Computed values

| crystal | case | method | remark | transition-state Mo–N bond length for the bond being broken [Å] | magnitude of the imaginary frequency at the transition state in the rigid-slab approximation [cm^-1] | total net Bader charge of the adsorbed species in the TS geometry [e] | zero-point vibrational energy correction to the forward reaction barrier [eV] |
|---|---|---|---|---|---|---|---|
| Mo((CH3)3CN)2(N(CH3)2)2* → Mo((CH3)3CN)2(N(CH3)2)* + N(CH3)2* step on Mo(321) with a preadsorbed CO layer of 5.4 nm⁻² | simulation cell of 1.67 nm² in the surface plane | rev-vdW-DF2 | the barrier may be far too high, as the path may not begin at the reactant's lowest pose | 2.73 | 41 | -1.62 | -0.04 |